DFT results

[PBEsol + Boltzmann transport with electron-phonon scattering] L21 Ni₂ZrIn (remark: the same calculation in r2SCAN missed its lab check on Hall coefficients for a constant mean free path): ordinary Hall coefficient R0 in the weak-field limit at 295 K (negative for electron-like carriers) = -0.551 ×10⁻¹⁰ m³/C, Hall mobility limited by electron-phonon scattering at T = 295 K = 1.2 cm²/(V s)
[r2SCAN ΔSCF] monoclinic zirconia, fluorine interstitial, charge -1, atom: O with 3 Zr at 2.07 to 2.14 Å, 1 F at 2.28 Å and 2 O at 2.48 to 2.65 Å, 2.3 Å from the defect (remark: such values missed their lab check): O 1s BE shift referenced to the same crystallographic site in the pristine host = -0.53 eV, O 1s XPS chemical shift vs. the mean of all oxygen sites in the defect-free crystal = -0.76 eV, initial-state term of ΔEB(O 1s) (defective minus perfect crystal, same site) = -0.49 eV, final-state relaxation contribution to the O 1s BE shift from the perfect-lattice value at the same site = -0.04 eV
[HSE06 ΔSCF on r2SCAN+rVV10 geometries] hydroxylated α-cristobalite SiO₂(101) (single silanols, 4.9 OH/nm²), N atom (in C8H22HfN3; bonded to 2 H and Hf; accepting an H bond from O) of the adsorbed product of the step O-Hf(NEt2)3* + NH3 → O-Hf(NH2)(NEt2)2* + HNEt2 (earlier: Hf(NEt2)4 binds at O-H and loses NEt2 as HNEt2), θ = 0.61 nm⁻² (remark: its lab check passed, but had no case like this; the product may have lower forms): binding energy Eb of the nitrogen 1s level with respect to the vacuum level of the surface without adsorbates (calibrated to one measured line) = 403.41 eV
[r2SCAN on r2SCAN+rVV10 geometries] a free-standing (001) film of 6 cation layers cut from polar orthorhombic (Pca21) Hf0.5Zr0.5O2, polar axis c, Hf and Zr in alternate planes, 1×2 cell, with 2 × (OH⁻ added on the positive face and H⁺ added on the negative face), doped with 1 Ge for Hf per 53 Å² cell, dopants in the outermost cation layer at the polarization's negative face (remark: not checked against measurements; includes a lasting rearrangement of the host): solution energy (rutile GeO₂ consumed, monoclinic HfO₂ formed) = -0.599 eV per Ge
[rev-vdW-DF2] RuH(PF₂)₂(PF₃)* → Ru(PF₂)₂(PF₃)* + H* on Ru(0001) (remark: this method puts whole depositions too far uphill; a ligand is bound by another atom than usual): reaction energy with each species adsorbed separately = -0.20 eV
[transition-state theory on rev-vdW-DF2//r2SCAN+rVV10 (no better than guessing on published processes)] bare Mo(110) versus amorphous HfO2 with 6.7 OH per nm², initial uptake of MoCl5 after the inhibitor pyridine (100 Pa; a full layer wherever it stays), precursor at 10 Pa (remark: this method missed its lab check on sticking probabilities; first steps on ideal surfaces, not a film's selectivity; one patch of a glass that a learned potential made; this approach missed its lab check on selectivity; uptake on HfO2 may be too high; uptake on Mo(110) may be too high): lg of the substrate-to-substrate uptake rate ratio, Mo(110) divided by HfO₂, T = 250 °C = 0.0
[scalar-relativistic MP2] pair of neutral Ca atoms in vacuum, lowest state found, impact parameter b = 0, vs. Ecm (remark: not checked against measurements): minimum interatomic separation R_min in a collision at 3000 eV = 0.3124 Å
[harmonic transition-state theory on RPBE//rev-vdW-DF2] dissociation of Zn(C₂H₅)(hfac)* into Zn(C₂H₅)* and hfac* on Rh(111), hfac: hexafluoroacetylacetonate: log10 of the backward rate constant in site⁻¹ s⁻¹ at 300 °C and unit coverages = 10.2, log10 γ at 300 °C, γ = reaction probability per gas-surface collision = -8.0
[rev-vdW-DF2] bond-breaking step that turns adsorbed AlH₃ into adsorbed AlH₂ plus hydrogen adatom on Al/Sc-terminated Al₃Sc(111): d(Al–H) at the transition state for the bond being cleaved = 2.13 Å, magnitude of the imaginary vibrational wavenumber at the saddle point, slab kept rigid = 62 cm^-1, net Bader charge of the adsorbate at the transition state = -1.04 e, ΔZPE‡ (forward) = -0.03 eV
[r2SCAN+rVV10] fluorinated α-Al2O3(0001), with 15.3 F per nm², 1.37 nm² cell: valence band maximum of the slab relative to vacuum = -9.32 eV, vacuum-aligned CBM energy of the slab = -1.61 eV
[PW6B95-D3(BJ)//ωB97X-D3(BJ)] gas-phase reaction Hf(N(CH3)2)3Cp + Si(NH2)4 → Hf(NHSi(NH2)3)(N(CH3)2)3 + CpH, second reactant: a molecular model of an amino group; surface modeled: silicon nitride (remark: not checked against measurements; another of the model's groups binds in the highest saddle, which may lie too low): enthalpy barrier at 298 K with respect to the free reactants on the singlet potential energy surface = 68.0 kJ/mol
[ωB97M-V//ωB97X-D3(BJ)] the gas-phase dissociation AuCl(PF3) → AuCl + PF3 (remark: not checked against measurements): bond strength (BDE, 0 K) = 2.19 eV
[DFT-HSE06] N vacancy in an O-enriched stack of amorphous ZrO₂ between TiN(001) electrodes, 5.2 extra O per nm², within the electrode, d = 4.3 Å from interface 1, site with 6 Ti bonds, 8.6×10¹³ cm^-2 (remark: one site in one model; not checked against measurements): defect formation energy, EF set by the metal electrode, μ from the total energy of the N₂ molecule = 2.90 eV
[r2SCAN-D4//ωB97X-D3(BJ)] the gas-phase dissociative ionization e⁻ + SnCl4(NMe3) → SnCl4 + NMe3⁺ + 2 e⁻ (remark: not checked against measurements): minimum energy thermochemically required for the reaction at 0 K = 8.26 eV
[r2SCAN+rVV10] 8-formula-unit perovskite BaTiO₃ cell containing 1 Y and 1 Ta in place of Ti atoms, lowest-energy configuration found, zero stress, space group Cm, pseudocubic axes with a ≤ b ≤ c (remark: not checked against measurements; includes local shifts around the defects): average polar displacement of Ti along a = 0.092 Å, site-averaged Ti polar displacement δb = 0.092 Å, average c-axis polar displacement of titanium atoms = 0.191 Å
[DFT-HSE06] 4H-silicon carbide, platinum at the silicon position, at a hexagonal (h) Si lattice site, total spin moment 3 μB in the -1 charge state and 2 μB in the -2 charge state (remark: such energies were too low in their lab check): vertical photoluminescence energy for electron capture at charge -1 = 0.23 eV, vertical photoionization energy for electron emission from charge state -2 = 0.74 eV, vertical luminescence energy for valence-band hole capture, initial defect charge -2 = 2.40 eV, vertical photoionization energy for hole emission from charge state -1 = 2.91 eV
[ωB97M-V/C-PCM//B3LYP-D4] the aqueous cleavage of the Si-N bond of Si(NH2)2F-N(SiH3)2 (a cluster model of silicon nitride) by water, 3 further explicit waters, in pure water, associative path (remark: this method missed its lab check; probably overstates the barrier, as another protonated group would leave first; ωB97M-V's Si-N barriers are far below those from measured etch rates): effective activation Gibbs energy at 25 °C (maximum rise above the lowest preceding minimum, reactants included) = 73.2 kJ/mol, log10 of the per-bond transition state theory rate in s⁻¹ at 25 °C in pure H2O = 0.0
[optB88-vdW on rev-vdW-DF2 geometries] bare Cu(111) substrate, ordered monolayer of the thiol C11H24S (R-SH → RS* + ½ H2, R = undecyl), molecules packed at 4.55 per nm², 1 to a cell (remark: this kind of calculation missed its lab check; without the metal adatoms that real thiolates bind; such changes were mostly too negative; noisy by about 0.05 eV): overlayer-induced change in work function ΔW = -1.07 eV
[r2SCAN+rVV10] polar orthorhombic (Pca21) Hf₀.₅Zr₀.₅O₂ with Y on 3.12% of the cation sites and Ta on 3.12% of the cation sites, 0 GPa, Hf₁₅Zr₁₅YTaO₆₄ quasirandom supercell, single configuration: mean Z* of Y = 4.02 e, mean Z* of Hf = 5.25 e, mean Z* of Zr = 5.33 e, mean Z* of Ta = 6.24 e, mean Z* of O = -2.64 e
[DFT-r2SCAN] TiN (Fm-3m), in tension along [111], other stresses relaxed (remark: past the first instability in r2SCAN): d_min(Ti–N) at peak stress (neighbor pairs of the unstrained lattice) = 2.4 Å, length of the longest original Ti–N bond at the stress maximum = 2.40 Å
[PBE0-D3(BJ)//ωB97X-D3(BJ)] electron-induced cleavage of a free Ta(CF₃)Cl₄ molecule into neutral TaCl₄, the CF₃⁺ fragment ion and 2 outgoing electrons (remark: not checked against measurements): minimum energy thermochemically required for the reaction at 0 K = 11.09 eV
[DD-RSH-CAM] rocksalt magnesium oxide, boron at the magnesium position: shortest B–O bond length, q = +1 = 1.39 Å, B off-site displacement, q = +1 = 0.95 Å, shortest B–O bond length, q = 0 = 1.52 Å, B off-site displacement, q = 0 = 0.72 Å, shortest B–O bond length, q = -1 = 1.32 Å, B off-site displacement, q = -1 = 0.68 Å
[RPBE] Zr at the coincidence interface of Mo(001) with TiN(001), one solute atom per 0.79 nm², matched at 8:9 surface cells, rotated by 45°, TiN strained by -0.7% and -0.7% (remark: the same calculation in r2SCAN missed its lab check; an idealized interface, with no sites tried inside the TiN): solute-induced change in the work of separation per solute atom in the Rice-Wang model, solute on the Mo side after fracture (negative = embrittling) = 0.23 eV
[r2SCAN-D4/SMD//B3LYP-D4 with no outer waters and a literature proton hydration energy] aqueous equilibrium [VO2(H2O)4]⁺ + Cl⁻ + H⁺ ⇌ [VOCl(OH)(H2O)3]⁺ + H2O (remark: not checked against measurements, and ωB97M-V/SMD's mean absolute error on binding constants is 8.1 log units): decadic logarithm of Keq at 25 °C = 4.3